Simulation summary

amorphous In-Zn oxide (In:Zn = 5:1), O atom (neighbours In at 2.11 Å (which has 5 O), In at 2.12 Å (6 O), In at 2.13 Å (4 O); 2.41 Å from the defect) at an O vacancy (charge +2; the missing O was bonded to 4 In; nearest metals In at 2.4 Å, In at 2.4 Å, In at 2.6 Å, In at 2.7 Å and In at 3.6 Å); LAK ΔSCF on r²SCAN geometries (remark: not checked against measurements; a learned potential made the glass; without the cell's charged background, about 0.2 eV higher per unit of positive charge); oxygen 1s core-level binding energy minus its mean value in the film without defects: 0.34 eV
amorphous ternary oxide containing indium and zinc in a mole ratio of 1 to 1, hydroxyl's O at interstitial H (charge -1; with two electrons trapped on metals); LAK ΔSCF on r²SCAN geometries (remark: a learned potential made the glass; without the cell's charged background, about 0.2 eV higher per unit of positive charge; most sites may ionize in a larger cell; some sites aren't minima in HSE06; most sites include a lasting rearrangement of the glass; most sites are probably less stable than at charge +1); ΔBE(O 1s) vs. the defect-free film's O mean, avg. of the 3 sites bonded to 1 In + 2 Zn: 1.14 eV; mean O 1s binding energy of the 4 sites bound to 3 Zn minus that of all O atoms in the defect-free film: 1.39 eV
pristine molybdenum (110) substrate, O atom (bonded to C and Si, and to Mo of the surface; one of 2 alike) of intact adsorbed SiPh(OMe)3, coverage 0.65 per nm²; RPBE ΔSCF on r²SCAN+rVV10 geometries (remark: not checked against measurements); core-level O 1s binding-energy shift (relative to O bonded to C and Si in gaseous SiPh(OMe)3, after adding the adsorbate-free surface's work function): 0.01 eV
monoclinic hafnium(IV) oxide (P21/c), Sr dopant on a Hf site complexed with a Nb dopant on a Hf site, charge -1, atom: O with 1 Nb at 1.87 Å, 1 Hf at 2.11 Å and 1 Sr at 2.47 Å, 1.9 Å from the defect; PBEsol ΔSCF on r²SCAN geometries (remark: such values missed their lab check); O 1s binding energy shift with respect to the corresponding site in the pristine bulk: -0.08 eV; O 1s core-level shift with respect to the site-averaged pristine bulk value: -0.32 eV
amorphous ternary oxide containing gallium and zinc in a mole ratio of 2 to 1, O atom (neighbours Ga at 1.88 Å (which has 4 O), Ga at 1.91 Å (4 O), Ga at 1.91 Å (4 O); 2.65 Å from the defect) at interstitial H (charge -1; as H on metal; nearest metals Zn at 1.7 Å, Zn at 1.7 Å, Ga at 2.5 Å, Ga at 3.1 Å and Ga at 3.3 Å); LAK ΔSCF on r²SCAN geometries (remark: not checked against measurements; a learned potential made the glass; usually not the lowest form at this charge; includes a lasting rearrangement of the glass; without the cell's charged background, about 0.2 eV higher per unit of positive charge); oxygen 1s core-level binding energy minus its mean value in the film without defects: 0.58 eV
amorphous InGa3Zn2O8 capped with amorphous HfO2, O atom (bonded to 1 Al at 1.94 Å, 1 Ga at 2.10 Å and 2 Hf at 2.27 to 2.28 Å; bonded to the added Al; 0.9 Å into the amorphous InGa3Zn2O8 from the interface) at Al on Ga's site with added H (charge +1; 1.4 Å into the amorphous InGa3Zn2O8 from the interface) in a stack; PBEsol ΔSCF on HSE06 geometries (remark: atoms' shifts narrowly missed their lab check; one small model of the interface); oxygen 1s binding energy minus its average over the interior of the amorphous InGa3Zn2O8 lacking the defect: -0.20 eV; O 1s core-level shift in the initial-state approximation, relative to the average for atoms inside the amorphous InGa3Zn2O8 in the absence of the defect: -0.23 eV; core-hole relaxation contribution to the O 1s chemical shift vs. the defect-free a-InGa3Zn2O8 interior average: 0.03 eV
Cu2O (Pn-3m), Zn on Cu's site next to a vacancy of O, charge -1, atom: O with 3 Cu at 1.84 to 1.86 Å and 1 Zn at 2.01 Å, 2.0 Å from the defect; PBEsol ΔSCF on r²SCAN geometries (remark: such values missed their lab check; less sure, as charge may have moved towards the hole); O 1s binding energy shift with respect to the pristine bulk: -0.90 eV
amorphous In-Ga-Zn oxide (In:Ga:Zn = 1:1:2), O atom (neighbours Ga at 1.81 Å (which has 4 O), Ga at 2.01 Å (4 O), In at 2.11 Å (4 O); 2.4 Å from the defect) at interstitial H (charge -1; as H on metal; nearest metals Ga at 1.6 Å, In at 2.2 Å, Zn at 2.6 Å, Zn at 2.7 Å and Ga at 3.6 Å); r²SCAN ΔSCF (remark: not checked against measurements; a learned potential made the glass; usually not the lowest form at this charge; includes a lasting rearrangement of the glass; without the cell's charged background, about 0.2 eV higher per unit of positive charge); oxygen 1s core-level binding energy minus its mean value in the film without defects: 0.00 eV
α-cristobalite SiO2(101) with 2.4 OSiMe3 and 2.4 OH per nm², O atom (in a molecule with no bond to the surface; bonded to H and P; donating an H bond to O; one of 2 alike) of intact adsorbed BuPO3H2, coverage 0.61 per nm²; HSE06 ΔSCF on r²SCAN+rVV10 geometries (remark: not checked against measurements; one of several forms of this termination); core-level O 1s binding-energy shift (relative to O bonded to H and P in gaseous BuPO3H2): -1.68 eV
hydroxylated α-Al2O3(0001) (15.3 bridging OH/nm²), O atom (in Cl2OV; bonded to V; accepting an H bond from O) of the adsorbed product of the step O-H* + VOCl3 → O-VOCl2* + HCl, coverage 0.73 per nm²; r²SCAN ΔSCF on r²SCAN+rVV10 geometries (remark: not checked against measurements; the product may have lower forms; less sure, as electrons probably drifted into a level that the hole pulls down); O 1s core-electron binding energy shift (ΔCEBE) relative to O bound to V in an isolated VOCl3 molecule: -3.51 eV; O 1s BE shift due to final-state effects, referenced to O bound to V in VOCl3 vapor: -1.24 eV
amorphous In-Ga-Zn oxide (In:Ga:Zn = 4:1:1), O atom (neighbours In at 2.13 Å (which has 5 O), In at 2.16 Å (5 O), In at 2.29 Å (6 O), In at 2.49 Å (6 O); 3.67 Å from the defect) at an O vacancy holding one H (charge +1; as H on metal; the missing O was bonded to 3 In; nearest metals In at 2.1 Å, In at 2.2 Å, In at 2.9 Å, In at 3.7 Å and In at 3.7 Å); r²SCAN ΔSCF (remark: not checked against measurements; a learned potential made the glass; without the cell's charged background, about 0.2 eV higher per unit of positive charge); oxygen 1s core-level binding energy minus its mean value in the film without defects: 0.06 eV
HfZrO4 (Pc), Sr on Hf's site next to Y on Zr's site, polar orthorhombic phase, Hf and Zr in alternate (001) planes, charge -1, atom: O with 1 O at 1.49 Å, 1 Hf at 2.08 Å, 1 Y at 2.24 Å and 1 Sr at 2.64 Å, 2.2 Å from the defect; r²SCAN ΔSCF (remark: such values missed their lab check; less sure, as charge may have moved towards the hole); O 1s binding energy shift with respect to the corresponding site in the pristine bulk: 2.75 eV; O 1s core-level shift with respect to the site-averaged pristine bulk value: 2.53 eV; core-hole screening component of the oxygen 1s XPS chemical shift vs. the same crystallographic site in the defect-free crystal: 0.07 eV
SiO2 film on (11-20)-oriented 4H-SiC, O atom (bonded to 1 H at 0.98 Å and 1 Si at 1.64 Å with an angle of 112°; bonded to the added H; 1.5 Å into the amorphous SiO2 from the interface) at an O vacancy with added H (charge -1; 0.8 Å into the amorphous SiO2 from the interface) in a stack; PBEsol ΔSCF on HSE06 geometries (remark: atoms' shifts narrowly missed their lab check; one small model of the interface; its carriers may lie in a trap of the stack's own; the passivant doesn't stay bonded at the defect); oxygen 1s binding energy minus its average over the interior of the amorphous SiO2 lacking the defect: -2.15 eV; O 1s core-level shift in the initial-state approximation, relative to the average for atoms inside the amorphous SiO2 in the absence of the defect: -1.28 eV; core-hole relaxation contribution to the O 1s chemical shift vs. the defect-free a-SiO2 interior average: -0.87 eV
amorphous ternary oxide containing gallium and zinc in a mole ratio of 5 to 1, O atom (of a hydroxyl; neighbours Ga at 1.92 Å (which has 5 O), Ga at 1.94 Å (4 O); H at 0.988 Å; 0.99 Å from the defect) at an O vacancy holding two H (charge +2; as one H on metal and a hydroxyl; the missing O was bonded to 3 Ga; nearest metals Ga at 1.9 Å, Ga at 2.0 Å, Ga at 2.1 Å, Zn at 3.0 Å and Ga at 3.1 Å); r²SCAN ΔSCF (remark: a learned potential made the glass; without the cell's charged background, about 0.2 eV higher per unit of positive charge); oxygen 1s core-level binding energy minus its mean value in the film without defects: 1.17 eV
amorphous In-Ga-Zn-O (In:Ga:Zn = 1:3:6), O atom (neighbours Ga at 1.82 Å (which has 4 O), Ga at 1.85 Å (4 O), Zn at 2.16 Å (3 O); 2.55 Å from the defect) at an O vacancy holding one H (charge -1; as H on metal; the missing O was bonded to 4 Zn; nearest metals Zn at 1.6 Å, Zn at 1.8 Å, Zn at 1.8 Å, Zn at 2.3 Å and Zn at 3.1 Å); HSE06 ΔSCF on r²SCAN geometries (remark: not checked against measurements; a learned potential made the glass; metals trap two of the electrons, and in HSE06 such forms are almost never as stable as charge +1; without the cell's charged background, about 0.2 eV higher per unit of positive charge); oxygen 1s core-level binding energy minus its mean value in the film without defects: 0.08 eV
amorphous ternary oxide containing indium and gallium in a mole ratio of 2 to 1, O atom (neighbours Ga at 2.00 Å (which has 6 O), In at 2.09 Å (6 O), In at 2.14 Å (6 O), In at 2.24 Å (6 O)), defect-free, quenched sample 3; HSE06 ΔSCF on r²SCAN geometries (remark: not checked against measurements; a learned potential made the glass); oxygen 1s core-level binding energy minus its mean value in the film without defects: -0.37 eV
amorphous InGaZnO4 (cooled at 3 K/ps), O atom (neighbours Ga at 1.96 Å (which has 4 O), In at 2.09 Å (5 O), In at 2.17 Å (5 O), Zn at 2.25 Å (5 O); 1.8 Å from the defect) at an O vacancy (charge +2; the missing O was bonded to 2 In and 1 Ga; nearest metals In at 2.0 Å, Ga at 2.1 Å, Ga at 2.5 Å, In at 2.7 Å and Ga at 3.3 Å); HSE06 ΔSCF on r²SCAN geometries (remark: not checked against measurements; a learned potential made the glass; without the cell's charged background, about 0.2 eV higher per unit of positive charge); oxygen 1s core-level binding energy minus its mean value in the film without defects: 0.48 eV
amorphous ternary oxide containing gallium and zinc in a mole ratio of 1 to 2, O atom (of a hydroxyl; neighbours Zn at 1.93 Å (which has 4 O), Zn at 1.97 Å (3 O); H at 0.971 Å; 0.97 Å from the defect) at interstitial H (charge -1; as a hydroxyl; nearest metals Zn at 2.4 Å, Zn at 2.5 Å, Zn at 2.6 Å, Zn at 2.6 Å and Ga at 3.2 Å); r²SCAN ΔSCF (remark: a learned potential made the glass; metals trap two of the electrons, and in HSE06 such forms are almost never as stable as charge +1; includes a lasting rearrangement of the glass; without the cell's charged background, about 0.2 eV higher per unit of positive charge); oxygen 1s core-level binding energy minus its mean value in the film without defects: 0.86 eV
hydroxylated monoclinic ZrO2(-111), with 4.5 bridging OH per nm², O atom (bonded to C and Si, and to Zr of the surface) of intact adsorbed SiMe3(OMe), coverage 0.75 per nm²; HSE06 ΔSCF on r²SCAN+rVV10 geometries (remark: not checked against measurements; a bond of the surface opens); core-level O 1s binding-energy shift (relative to O bonded to C and Si in gaseous SiMe3(OMe)): -0.05 eV
hexagonal lanthanum sesquioxide, interstitial H atom complexed with a Si dopant on a La site, charge -2, atom: O with 3 La at 2.28 to 2.33 Å, 3.5 Å from the defect; PBEsol ΔSCF on r²SCAN geometries (remark: such values missed their lab check); O 1s binding energy shift with respect to the corresponding site in the pristine bulk: -0.60 eV; O 1s core-level shift with respect to the site-averaged pristine bulk value: -0.47 eV
glassy In2O3, O atom (neighbours In at 2.01 Å (which has 6 O), In at 2.10 Å (5 O), In at 2.14 Å (6 O)), defect-free, quenched sample 5; r²SCAN ΔSCF (remark: not checked against measurements; a learned potential made the glass); oxygen 1s core-level binding energy minus its mean value in the film without defects: -0.08 eV
amorphous SiO2 between Mo(110) electrodes with 1.8 more O per nm², O atom (bonded to 1 Si at 1.57 Å and 1 La at 2.24 Å with an angle of 120°; bonded to the added La; 3.5 Å into the amorphous SiO2 from the electrode's outer plane) at La on Si's site (3.9 Å into the amorphous SiO2 from the electrode's outer plane) in a stack; LAK ΔSCF on r²SCAN geometries (remark: atoms' shifts narrowly missed their lab check; one small model of the interface; the stack has a lower, rebuilt form; includes a wider rearrangement of the stack; atoms move off their sites); O 1s core-level shift (CLS) referenced to the same atom in the defect-free cell: -2.54 eV
clean (100) surface of TiN, O atom (bonded to C and Si) of intact adsorbed Si(OEt)4, coverage 0.86 per nm²; r²SCAN ΔSCF on r²SCAN+rVV10 geometries (remark: not checked against measurements; the hole is probably overscreened in this small cell); core-level O 1s binding-energy shift (relative to O bonded to C and Si in gaseous Si(OEt)4, after adding the adsorbate-free surface's work function): -1.68 eV; final-state (screening) part of the O 1s shift (relative to O bonded to C and Si in gaseous Si(OEt)4, after adding the adsorbate-free surface's work function): -1.58 eV
a-SiO2 between two TaN(001) contacts (4.0 extra O/nm²), O atom (bonded to 1 Si at 1.66 Å and 1 Ta at 1.92 Å with an angle of 141°; 2.7 Å from the defect's centre; 2.2 Å into the amorphous SiO2 from the electrode's outer plane) at interstitial N (2.0 Å into the amorphous SiO2 from the electrode's outer plane) in a stack; PBEsol ΔSCF on r²SCAN geometries (remark: atoms' shifts narrowly missed their lab check; one small model of the interface; atoms move off their sites); O 1s core-level shift (CLS) referenced to the same atom in the defect-free cell: -1.69 eV; initial-state contribution to the O 1s core-level shift relative to the same atom without the defect: -0.52 eV; screening part of the defect-induced O 1s core-level shift (same atom, with vs. without the defect): -1.17 eV